DFT-PBE run on rutile MoO₂, (100) slab, t_film = 4.7 Å finished: specific surface energy = 1.16 J m⁻²
PBEsol+D3(BJ) run on ordered In₀.₅Ga₀.₅P (space group Pmn2₁), (100) slab, t_film = 4.0 Å (remark: doubtful: it includes the strain energy of another functional's geometry) finished: specific surface energy = 0.78 J m⁻²
DFT-PBEsol run on TiNiSi4 (space group R-3m), (11-20) surface, 3.6 Å film finished: specific surface energy = 1.64 J m⁻²
SevenNet-0 (machine-learned potential) run on MnFeCo2 (space group P4mm), (110) surface, 3.4 Å film finished: specific surface energy = 1.80 J m⁻²
PET-OMAD-S (machine-learned potential) run on rocksalt TiN, (110) slab, t_film = 9.0 Å finished: specific surface energy = 3.02 J m⁻²
revTPSS run on galena (PbS), (001) slab, t_film = 14.9 Å (remark: doubtful: it includes the strain energy of another functional's geometry) finished: specific surface energy = 0.23 J m⁻²
DFT-PBE run on HfSn₃O₈ (space group Cmmm), (010) slab, t_film = 10.3 Å finished: specific surface energy = 1.13 J m⁻²
DFT-PBE run on MgSnN₂ (space group R3m), (112̄0) slab, t_film = 5.1 Å (remark: doubtful: it includes the strain energy of another functional's geometry) finished: specific surface energy = 1.45 J m⁻²
DFT-PBE run on SrAg₄As₂ (space group R3̄m), (101̄1) slab, t_film = 3.9 Å finished: specific surface energy = 0.71 J m⁻²
DFT-r2SCAN run on rutile TiO₂ (space group P4₂/mnm), (001) slab, t_film = 8.8 Å finished: specific surface energy = 1.34 J m⁻² [experiment: TiO2 (rutile, P42/mnm): mean surface energy 2.2 J/m² (calorimetry)]
PBE+D3 run on Na5Cl3Br2 (space group C2/m), (001) surface, 12.8 Å film (remark: doubtful: it includes the strain energy of another functional's geometry) finished: specific surface energy = 0.37 J m⁻²
DFT (LDA) run on α-MoSi₂, (110) slab, t_film = 9.1 Å (remark: doubtful: it includes the strain energy of another functional's geometry) finished: specific surface energy = 2.49 J m⁻²
DFT (LDA) run on double perovskite MgLa₂TiO₆, (010) slab, t_film = 5.7 Å (remark: doubtful: it includes the strain energy of another functional's geometry) finished: specific surface energy = 1.34 J m⁻²
DFT-PBEsol run on CoPd (space group P6̄m2), (112̄0) slab, t_film = 4.0 Å finished: specific surface energy = 2.19 J m⁻²
DFT-PBE run on AgIn (space group P6̄m2), (112̄0) slab, t_film = 6.5 Å finished: specific surface energy = 0.43 J m⁻²
PBEsol+D3 run on wurtzite AlP (space group P63mc), (10-10) surface, 10.0 Å film (remark: doubtful: it includes the strain energy of another functional's geometry) finished: specific surface energy = 1.02 J m⁻²
optB88-vdW run on AuTl₂ (space group I4/mcm), (101) slab, t_film = 6.8 Å (remark: doubtful: it includes the strain energy of another functional's geometry) finished: specific surface energy = 0.57 J m⁻²
SevenNet-0 (machine-learned potential) run on HfTi₂N₂O (space group I4mm), (110) slab, t_film = 4.3 Å finished: specific surface energy = 1.17 J m⁻²
rev-vdW-DF2 run on Nb4N5 (space group I4/m), (001) surface, 8.6 Å film (remark: doubtful: it includes the strain energy of another functional's geometry) finished: specific surface energy = 1.59 J m⁻²
DFT-PBEsol run on L10 PdNi, (110) slab, t_film = 3.8 Å finished: specific surface energy = 2.08 J m⁻²
DFT-PBE run on Hg2SSe (space group P63mc), (10-10) surface, 3.8 Å film finished: specific surface energy = 0.11 J m⁻²
revPBE run on hcp Tc, (0001) slab, t_film = 8.8 Å (remark: doubtful: it includes the strain energy of another functional's geometry) finished: specific surface energy = 2.05 J m⁻²
DFT-r2SCAN run on ZrO₂ (space group P4₂/nmc), (100) slab, t_film = 10.8 Å (remark: doubtful: the cells may differ in a second way, such as a distortion that only some of them made, so their differences needn't come from the stated change) finished: specific surface energy = 1.26 J m⁻² [experiment: ZrO2 (tetragonal, P42/nmc): mean surface energy 0.9 J/m² (powder, nanostructure, surface enthalpy, nanocrystalline, area from XRD crystallite size, oxide melt solution calorimetry)]
DFT (LDA) run on Ca₃Ag₃P₂As (space group P6̄2m), (101̄0) slab, t_film = 6.0 Å (remark: doubtful: it includes the strain energy of another functional's geometry) finished: specific surface energy = 1.28 J m⁻²